Computed values

Experimentally, unstrained MoTe2 (2H) has a band gap of 1.0 eV (indirect).
Task: estimate the B3LYP result for 3R-molybdenum ditelluride (R3m, #160) (under biaxial strain of +3% in the (0001) plane).
Answer: calculated bandgap 1.22 eV

Task: estimate the HSE06 result for In2BP3 (I-4m2) (-1.5% biaxial strain in the (001) plane, other dimensions held).
Answer: calculated minimum direct energy gap 1.096 eV

Task: estimate the r²SCAN+SOC result for Nb4C3N (Cmmm, #65).
Answer: density of states within about 0.2 eV of the Fermi energy 0.273 states/eV per atom

Q: What does PBEsol give for Mo6PtRh intermetallic (Pm-3, #200)?
A: The bulk elastic modulus is 288 GPa.

Q: What does WC give for La2H2Te2SeS (Pm, #6)?
A: The formation energy from the elements is -1.04 eV atom⁻¹.

Q: What does PBEsol+SOC give for CrFeCoPb intermetallic (F-43m, #216)?
A: The total magnetic moment per atom is 0.77 Bohr magnetons per atom.

Task: estimate the HSE06 result for the cesium rubidium gold bromide CsRb5Au2Br4 (C2/m, #12) (under biaxial strain of -1.5% in the (001) plane).
Answer: calculated bandgap 3.77 eV

Q: What does r2SCAN give for ScZrNi2 (Amm2)?
A: The V/N is 16.4 Å³ per atom.

Task: estimate the PBEsol result for AgTl2AsS2 (I-4m2, #119) (pressurized to 1 GPa) (remark: without LO-TO splitting).
Answer: top zone-centre optical mode 261 cm⁻¹

Q: What does HSE06 give for BaSrSeSO8 (P3m1, #156)?
A: The calculated bandgap is 6.22 eV.

Q: What does PBEsol give for the vanadium silicide V5Si (Cmmm, #65) (pressurized to 3 GPa)?
A: The V/N is 12.6 Å³ per atom.

Q: What does PET-OMat-S (machine-learned potential) give for strontium orthosilicate (Sr2SiO4) (I4/mmm, #139)?
A: The elastic stiffness constant C44 is 77.73 GPa, the VRH Poisson's ratio is 0.235, the polycrystalline longitudinal sound velocity is 6.714 km s⁻¹, the S-wave velocity of the polycrystalline material is 3.951 km s⁻¹ and the Debye temperature derived from elastic moduli is 564.2 K.

Q: What does PBEsol give for LiAgS (F-43m)?
A: The formation energy from the elements is -0.69 eV atom⁻¹.

Q: What does HISS give for strontium peroxide (SrO2) (Immm, #71)?
A: The calculated bandgap is 5.41 eV.

Task: estimate the SevenNet-l3i5 (machine-learned potential) result for GaAl5NAs5 (P3m1, #156).
Answer: formation energy from the elements -0.40 eV atom⁻¹

Task: estimate the PBEsol result for In2Ga2P3As (Cmm2, #35) (remark: without LO-TO splitting).
Answer: top zone-centre optical mode 332 cm⁻¹